We ran DFT (LDA) on LiAlI4 (I-4) and found that its maximum longitudinal piezoelectric stress coefficient e is 0.07 C/m2, its maximum d_33 over all orientations is 6.1 pC/N, its maximum piezoelectric voltage constant g_33 over all directions is 129.0 mV m/N, its maximum shear piezoelectric coefficient over all crystal orientations is 22.1 pC/N, its hydrostatic piezoelectric charge coefficient is 0.0 pC/N and its maximum thickness-extensional electromechanical coupling coefficient k_t² is 0.5 %.
We ran DFT (r2SCAN) on Ba(BH4)I (R3m) and found that its maximum longitudinal piezoelectric stress coefficient e is 0.36 C/m2, its maximum d_33 over all orientations is 26.9 pC/N, its maximum piezoelectric voltage constant g_33 over all directions is 381.9 mV m/N, its maximum shear piezoelectric coefficient over all crystal orientations is 29.8 pC/N, its hydrostatic piezoelectric charge coefficient is 4.3 pC/N and its maximum thickness-extensional electromechanical coupling coefficient k_t² is 8.3 %.